Computed values

Formula; Symmetry; Method; Remark; Result
Zr2NbRh2; Immm; GGA-PBEsol; -; "volumetric mass density 8.669 g/cm3; mean nearest-neighbour (NN) spacing 2.645 angstrom; unit-cell edge length a 4.047 angstrom; lattice parameter b 5.537 angstrom; lattice parameter c 8.226 angstrom; average Rh-site bond length (3 nearest neighbors) 2.533 angstrom"
Mn2Fe3Pt2Ni3; P4/mmm; GGA-PBEsol; not the ground state; "volumetric mass density 11.46 g/cm3; mean nearest-neighbour (NN) spacing 2.518 angstrom; unit-cell edge length a 2.647 angstrom; lattice parameter c 17.45 angstrom; average Pt-site bond length (12 nearest neighbors) 2.662 angstrom"